DFT results

Formula & Space group & Case & Method & Result \\
\hline
Ta$_2$CoNi$_4$ intermetallic & C2/m & gap: HSE06, wavelength: 365, period: 100, width: 30, height: 150 & Meep, on PBEsol & WGP ER (λ = 365 nm) 40.0 dB; transmission of the wire grid at 365 nm 66 % \\
KZnAlS$_3$ (potassium zinc aluminum sulfide) & Cc & - & DFT (r2SCAN) & ε$_{inf}$ 4.16; lowest optical phonon frequency at Γ 59 cm^-1; highest phonon frequency at Γ with the non-analytical term correction 526 cm^-1 \\
Sc3NbB6 & Amm2 & (001) surface & DFT (r2SCAN) & surface formation energy 1.81 J/m2 \\
RaAg$_2$GeO$_4$ & I222 & - & DFT (r2SCAN) & ρ 7.50 g cm⁻³; decomposition energy ΔE$_d$ (compound minus competing phases) 33 meV atom⁻¹; cohesion energy 4.35 eV per atom \\